Computed values

[DFT (r2SCAN)] Mo in Im-3m, pair of substitutional aluminum (replacing molybdenum) and interstitial boron atoms, cell with 108 lattice sites, defect–defect distance 3.51 Å, 2 bridging host atoms, B 6-fold coordinated to Mo: change in relaxation volume upon pair formation = 0.0 Å3, max. displacement of a matrix atom = 0.42 Å, q_Bader(Al) = 1.03 e, closest Al-Mo contact = 2.76 Å, off-centre shift of aluminum relative to its lattice site = 0.01 Å, q_Bader(B) = -1.00 e
[DFT (r2SCAN)] Ru in P63/mmc, Ti-F pair (Ti on Ru's site and F off-centre on a vacant Ru site), 96-site supercell, 1.98 Å apart, on lattice sites 2.65 Å apart, sharing 2 host neighbours, F beside 2 Ru: change in relaxation volume upon pair formation = 0.0 Å3, max. displacement of a matrix atom = 0.08 Å, q_Bader(Ti) = 1.49 e, closest Ti-Ru contact = 2.64 Å, off-centre shift of titanium relative to its lattice site = 0.07 Å, q_Bader(F) = -0.71 e